{"compound": "MoC", "space_group": "P-6m2", "system": "(10-10) surface, WC-type structure, 17.7 Å slab, with a stepped cut in a cell of 5.64 × 5.82 Å, on one of the slab's two faces, for the C atom 2.32 Å below the outermost atom", "method": "DFT-r2SCAN", "Bader charge [e]": -1.32, "shortest C-Mo interatomic distance [Å]": 2.181}
{"compound": "beryllium selenide", "space_group": "F-43m", "system": "(100) surface plane, 18.1 Å slab model cleaved along a stepped path, 5.17 Å by 5.17 Å cell, Be atom 1.46 Å deeper than the atom nearest the vacuum", "method": "DFT-r2SCAN", "remark": "may depend on the slab's thickness", "Bader charge [e]": 1.61, "shortest Be-Se interatomic distance [Å]": 2.248}
{"compound": "IrSi", "space_group": "Pnma", "system": "(001) surface, MnP-type structure, axes b < a < c, 18.8 Å slab, with a stepped cut in a cell of 5.54 × 6.50 Å, for the Si atom 0.29 Å below the outermost atom", "method": "DFT-r2SCAN", "remark": "r2SCAN probably overstates the clean faces' magnetism", "Bader charge [e]": 1.00, "shortest Si-Ir interatomic distance [Å]": 2.356}